Computed values

Calculations on the surface reaction CHCHCO(ads) + O(ads) → CCHCO(ads) + OH(ads) on Ru(0001) with RPBE//rev-vdW-DF2 (remark: not checked against measurements) yield a reaction energy relative to isolated adsorbed species, without coadsorbate interactions of 0.50 eV.
Calculations on Si-terminated hexagonal MoSi₂(101̄1) with one Mo atom 2.4 Å below the surface replaced by P (structural relaxation displaces phosphorus from the site) with rev-vdW-DF2 (remark: metastable, as a structure with a displaced host atom lies lower) yield a z(P) − z(top atoms of clean surface) of -0.87 Å, a displacement Δr of P from its nominal lattice site of 1.72 Å, a minimum P–Si interatomic distance of 2.21 Å, a Bader effective charge of P of -1.22 e and a max. host atom displacement of 0.97 Å.
Calculations on Cl at a Ni site of the [11̄0] Σ9 (221) symmetric tilt grain boundary in NiAl with the CsCl structure (area per solute atom of 0.74 nm²) with r²SCAN (remark: not checked against measurements) yield an impurity segregation energy at the most favourable site with respect to a substitutional lattice site in bulk NiAl (negative = exothermic) of -1.26 eV.
With RPBE//r²SCAN+rVV10, we obtain for the reaction H(surface) + 1/2 I2(g) → I(surface) + 1/2 H2(g) on H-terminated Si(100)-(2×1), one H per dimer atom, after substituting I for 0.8 H per nm² (1.18 nm² slab cell) (remark: r2SCAN+rVV10 missed its lab check on metals) a mean reaction energy between zero coverage and this coverage of -0.72 eV.
With r²SCAN-D4//ωB97X-D3(BJ), we obtain for the gas-phase reaction MoOCl4 + HOSiH2OSiH2OH → MoO(OSiH2OSiH2OH)Cl3 + HCl (path: proton relay through the neighboring OH; second reactant: a molecular model of a pair of neighbouring silanols; surface modeled: silica) (remark: not checked against measurements; the direct proton transfer may be lower) a H(TS) − H(separated reactants) at 298 K on the singlet (S = 0) surface of -7.0 kJ/mol.
Calculations on CH₃CH* dissociation into CH₃* + CH* on the silicon-terminated (210) surface of HfSi (b < c < a setting) with harmonic transition-state theory on optB88-vdW//rev-vdW-DF2 (remark: the same calculation in rev-vdW-DF2 missed its lab check on barriers) yield a log₁₀ of the forward rate constant kf (s⁻¹) at 200 °C of -1.0, a log₁₀ of the forward rate constant kf (s⁻¹) at 300 °C of 1.6, a log₁₀ of the forward rate constant kf (s⁻¹) at 400 °C of 3.5 and a log10 of the site-normalized backward rate constant in s⁻¹ at unit coverages, 300 °C of 5.5.
With GGA-PBEsol, we obtain for Ta2Be (space group I4/mcm) (r2SCAN structure) a ρ₀λ product along a (constant mean free path approximation) of 13.5 ×10⁻¹⁶ Ω m², a (ρ₀λ)_c, constant mean free path of 8.10 ×10⁻¹⁶ Ω m² and a ρ0λ from the directionally averaged conductivity in the constant-mean-free-path approximation of 11.0 ×10⁻¹⁶ Ω m².
Calculations on Lu,Ta-codoped polar orthorhombic Hf₀.₅Zr₀.₅O₂ (Pca2₁) with 3.12% Lu and 3.12% Ta on the cation sites (no applied stress, one quasirandom Hf₁₅Zr₁₅LuTaO₆₄ supercell, lowest-energy route found for polarity inversion of 32 f.u., path unconstrained) with r²SCAN+rVV10 yield a volume per cation site at the transition state of 33.49 Å³ and a calculated band gap Eg (at the transition state) of 4.4 eV.
With DFT-LDA, we obtain for rhombohedrally stacked 3L-InSe in the AbbA BccB CaaC configuration (site order: bottom to top, uppercase = anion) (remark: not checked against measurements; the LDA lacks long-range dispersion) a binding energy per interface between layers of 10.25 meV Å⁻².
Calculations on the aqueous oxidation of the Si-Si bond of SiH2-SiH2 in the ring SiH2(SiH2)3 (a cluster model of amorphous silicon) by HO2⁻ (3 further explicit waters, etchant at 1 mol/L, multistep oxidation) with PBE0-D3(BJ)/SMD//B3LYP-D4 (remark: this method missed its lab check) yield a ΔG(separated reactants → product complex) at 25 °C of -518.6 kJ/mol.
With r²SCAN+rVV10, we obtain for vacancy-compensated Gd-doped Pca2₁ HfO₂, Gd on 6.25% of cation sites and vacancies on 1.56% of O sites (fully relaxed (zero stress), one Hf₃₀Gd₂O₆₃ SQS realization, single ferroelectric domain, Voigt axes 1 ∥ long lattice vector and 3 ∥ P counted from fluorite) (remark: not checked against measurements) a stiffness tensor element c44 of 92 GPa, a stiffness tensor element c55 of 86 GPa and a stiffness tensor element c66 of 124 GPa.
Calculations on gaseous TiF2 (name: titanium difluoride) with binary-encounter-Bethe (BEB) theory on Hartree-Fock orbitals with an ωB97M-V threshold (remark: not checked against measurements; Hartree-Fock's electronic state may differ from DFT's) yield a total electron-impact ionization cross section at 70 eV of 4.93 Å², a total electron-impact ionization cross section at 100 eV of 5.22 Å², a total electron-impact ionization cross section at 200 eV of 4.74 Å², a total electron-impact ionization cross section at 500 eV of 3.12 Å² and a total electron-impact ionization cross section at 1000 eV of 1.99 Å².